Simulation summary

Task: estimate the HISS result for a neutral O interstitial in BaSr2Zn in C2/m (32-atom cell).
Answer: density of states within about 0.4 eV of the Fermi level 0.794 states/eV per atom